Computed values

According to PBEsol, the (001) surface of TiV2Si6 (space group C222) (12.8 Å film) has an electron work function of 4.30 eV.
At the rev-vdW-DF2 level, a (10-10)-oriented surface of La-Pd-Sn compound LaPdSn (space group P-62m) (t_film = 6.6 Å) shows an electron work function of 2.93 eV.
At the rVV10 level, a sheet of nickel(II) telluride (space group R3m) (1L nanosheet) (remark: doubtful) shows an electron work function of 4.73 eV.
At the HSE06 level, a (101)-oriented surface of Ta-V-W compound TaV5W4 (space group P4/mmm) (t_film = 9.0 Å) shows an electron work function of 3.89 eV.
According to PBEsol, WNb3CN3 (11-20) (space group P3m1) (t_film = 5.9 Å) has an electron work function of 4.20 eV.
At the PBEsol level, a (100)-oriented surface of Zr-Ru-Pd-Ga compound ZrRuPdGa (space group I-4m2) (t_film = 8.4 Å) shows an electron work function of 4.09 eV.
According to HSE06, a (110)-oriented surface of Mg-Ni-Ag compound Mg2NiAg (space group P4/mmm) (t_film = 15.2 Å) has an electron work function of 3.93 eV.
At the LDA level, a (110)-oriented surface of Hf-Ti-Cu compound HfTiCu (space group P4/nmm) (t_film = 10.8 Å) shows an electron work function of 4.12 eV.
According to r²SCAN, a (100)-oriented surface of barium lanthanum oxide (Ba3LaO4) (space group I4/mmm) (t_film = 5.4 Å) has an electron work function of 2.62 eV.
At the LDA level, the (11-20) surface of La3Bi2Te (space group P-3m1) (6.9 Å film) shows an electron work function of 3.54 eV.
At the HISS level, a (101)-oriented surface of Co-Cu-Al compound Co2Cu2Al (space group I4/mmm) (t_film = 8.2 Å) (remark: doubtful) shows an electron work function of 4.04 eV.
According to r²SCAN, a (010)-oriented surface of Sc-Co-Ag compound Sc3CoAg2 (space group Cmmm) (t_film = 6.8 Å) has an electron work function of 3.38 eV.
According to PBEsol, a (110)-oriented surface of manganese aluminum silicide (MnAlSi) (space group I4mm) (t_film = 4.2 Å) has an electron work function of 4.40 eV.
At the PBEsol level, CuSr2O2ClI (100) (space group I4mm) (t_film = 9.9 Å) shows an electron work function of 4.38 eV.
According to PBEsol, a (001)-oriented surface of Ta-Nb compound TaNb2 (space group I4/mmm) (t_film = 9.8 Å) has an electron work function of 3.74 eV.
At the HSE06 level, a (100)-oriented surface of La-Sc-Al compound LaSc2Al2 (space group P4/mbm) (t_film = 12.8 Å) shows an electron work function of 4.00 eV.
According to r2SCAN+SOC, a (100)-oriented surface of Ba-Mg-Ga compound BaMg5Ga2 (space group Immm) (t_film = 11.2 Å) has an electron work function of 3.37 eV.
At the HSE06 level, a (10-10) film of La-Pd-Al compound La2Pd6Al (≈10-Å-thick layer with the outermost La substituted by Lu, indices in the ordered crystal's lattice basis) (remark: doubtful) shows an electron work function of 3.60 eV.
At the HISS level, a (110) film of Pd-Au-In compound PdAuIn2 (approximately 12 Å thick, with Ag on the outermost In sites) shows an electron work function of 4.70 eV.
According to r²SCAN, a (001) film of Hf2CoNi6 (about 12 Å thick (on the ordered crystal's own axes), with Pd for the outermost Ni) (remark: doubtful) has an electron work function of 4.76 eV.
According to r²SCAN, Y6P5As (010) (space group C2/m) (t_film = 11.9 Å) has an electron work function of 3.76 eV.
At the HSE06 level, a (11-20)-oriented surface of Ag-Sn-Bi compound AgSnBi (space group R-3m) (t_film = 6.7 Å) shows an electron work function of 4.10 eV.
At the SCAN+rVV10 level, the (100) surface of Sc2Cu2In (space group P4/mbm) (7.1 Å film) shows an electron work function of 3.64 eV.
According to LDA, a (110)-oriented surface of La-Sc-Al compound LaScAl2 (space group P4/mmm) (t_film = 7.5 Å) has an electron work function of 3.60 eV.
At the SG4 level, the (110) surface of Sr3In4Ge2 (space group C2/m) (17.2 Å film) shows an electron work function of 3.26 eV.
According to HSE06, the (100) surface of BaSrMg2Bi4 (space group I4mm) (11.6 Å film) (remark: doubtful) has an electron work function of 3.67 eV.
At the HSEsol level, a (10-11)-oriented surface of Zn-Al compound Zn4Al (space group R-3m) (t_film = 9.6 Å) shows an electron work function of 4.19 eV.
At the vdW-DF level, the (110) surface of ScIrCoIn (space group F-43m) (4.4 Å film) shows an electron work function of 3.51 eV.
According to PBEsol, the (010) surface of Ag2In (space group Pnma) (6.3 Å film) has an electron work function of 4.14 eV.
At the r²SCAN level, a (010)-oriented surface of iron hafnium silicide (Fe2Hf3Si4) (space group C2/m) (t_film = 3.9 Å) shows an electron work function of 4.34 eV.
At the r²SCAN level, a (110) film of TiPt (about 8 Å thick, with Pd for the outermost Pt) shows an electron work function of 4.19 eV.
According to PBEsol, a (10-10)-oriented surface of Zr-Pd-Al compound ZrPd4Al3 (space group R-3m) (t_film = 5.0 Å) has an electron work function of 4.40 eV.